{"compound": "Ba2AlTaO6", "space_group": "P4/mmm", "method": "PBE", "length of lattice vector a [Å]": 4.032, "unit-cell edge length c [Å]": 8.091}